DFT results

monoclinic As2BK3 (C2/c), (110) face, 12.6 Å thick film; LDA; electron affinity 1.98 eV